{"compound": "C2Ga5GeTa10 (0 1 0) surface", "space_group": "Pmma, orthorhombic", "method": "DFT (r2SCAN)", "surface energy [J/m^2]": 2.39}
{"compound": "GeNSc2 (21-30) surface", "space_group": "P6_3/mmc, hexagonal", "method": "DFT (r2SCAN)", "surface energy [J/m^2]": 1.52}
{"compound": "spinel cadmium indium selenide (3 1 1) surface", "method": "r2SCAN+rVV10", "surface energy [J/m^2]": 0.57}
{"compound": "Sb2Se2Te (1 2 0) surface", "space_group": "Pnma, orthorhombic", "method": "r2SCAN+rVV10", "surface energy [J/m^2]": 0.24}
{"compound": "AlDy2Ir3 (0001) surface", "space_group": "R-3m, rhombohedral", "method": "DFT (r2SCAN)", "surface energy [J/m^2]": 1.97}
{"compound": "Hf2N2O (1 1 1) surface", "space_group": "P1, triclinic", "method": "r2SCAN+rVV10", "surface energy [J/m^2]": 1.75}
{"compound": "O9Te3W (10-11) surface", "space_group": "P6_3, hexagonal", "method": "r2SCAN+rVV10", "surface energy [J/m^2]": 0.55}
{"compound": "CuK3O3 (1 1 1) surface", "space_group": "P-1, triclinic", "method": "r2SCAN+U", "surface energy [J/m^2]": 0.30}
{"compound": "HfMo (3 1 0) surface", "space_group": "Pm-3m, cubic", "method": "DFT (r2SCAN)", "surface energy [J/m^2]": 2.14}
{"compound": "GeOs2P2S (0 1 0) surface", "space_group": "Pm, monoclinic", "method": "DFT (r2SCAN)", "surface energy [J/m^2]": 1.75}
{"compound": "Al2PdRh (2 2 1) surface", "space_group": "Fm-3m, cubic", "method": "DFT (PBEsol)", "surface energy [J/m^2]": 1.72}
{"compound": "LiCaPO4 (lithium calcium phosphate)", "space_group": "P31c, trigonal", "system": "(10-10)-oriented surface", "method": "DFT (PBEsol)", "surface energy [J/m^2]": 1.32}
{"compound": "Al3Dy3Ge2Ni (11-21) surface", "space_group": "P-62m, hexagonal", "system": "non-spin-polarized", "method": "DFT (r2SCAN)", "surface energy [J/m^2]": 1.31}
{"compound": "B2GaTi2 (10-12) surface", "space_group": "P-6m2, hexagonal", "method": "DFT (r2SCAN)", "surface energy [J/m^2]": 2.48}
{"compound": "elpasolite F6FeK2Na (1 0 0) surface", "method": "DFT (r2SCAN)", "surface energy [J/m^2]": 0.52}
{"compound": "BeNiO2 (11-20) surface", "space_group": "P3m1, trigonal", "method": "r2SCAN+U", "remark": "perhaps lowered by a distortion", "surface energy [J/m^2]": 1.15}
{"compound": "Zn2Sn2As3P", "space_group": "C2", "system": "(101) surface", "method": "r2SCAN+rVV10", "surface energy [J/m^2]": 0.87}
{"compound": "N2SY3 (01-12) surface", "space_group": "P-3m1, trigonal", "method": "DFT (PBEsol)", "surface energy [J/m^2]": 1.00}
{"compound": "InO4RbZn2 (01-12) surface", "space_group": "R-3m, rhombohedral", "method": "DFT (r2SCAN)", "surface energy [J/m^2]": 0.67}
{"compound": "ordered Zr0.75Ti0.25N (10-12) surface", "space_group": "P-3m1, trigonal", "method": "DFT (r2SCAN)", "surface energy [J/m^2]": 2.02}
{"compound": "Cu7Ag", "space_group": "Pmmm", "system": "(013) surface", "method": "DFT (r2SCAN)", "surface energy [J/m^2]": 1.53}
{"compound": "MnCl2 (manganese(II) chloride)", "space_group": "Fd-3m, cubic", "system": "(1 1 0)-oriented surface", "method": "r2SCAN+U+rVV10", "surface energy [J/m^2]": 0.41}
{"compound": "HfSbTa2 (1 0 1) surface", "space_group": "P4_2/mmc, tetragonal", "method": "DFT (r2SCAN)", "surface energy [J/m^2]": 1.62}
{"compound": "BaKSi2Te8TlZn2 (1 2 0) surface", "space_group": "P222, orthorhombic", "method": "DFT (r2SCAN)", "remark": "perhaps lowered by a distortion", "surface energy [J/m^2]": 0.28}